Calculated properties

Task: estimate the RPBE+D4 result for H at the Mo(110)/bilayer graphene coincidence interface (1 solute atom/1.12 nm², supercell matching 16:22 surface cells, rotation θ = 6.2°, ε(graphene) = -0.1%, -2.6%) (remark: not checked against measurements; an idealized interface, with no sites tried inside the graphene; its dispersion energy is unsure; its electronic state is unsure).
Answer: segregation energy from interstitial solution in bulk molybdenum to the energetically most favourable site (negative if bound) -0.81 eV